At the DFT-HSE06 level, an isolated sheet of TlGeF2Br (No. 11) (3 ML) (remark: doubtful: the cell may not be fully relaxed) shows an electron affinity of 3.00 eV.

According to DFT-PBEsol, PtGeTe(010) (No. 29) (film thickness 6.3 Å) has an electron affinity of 4.59 eV.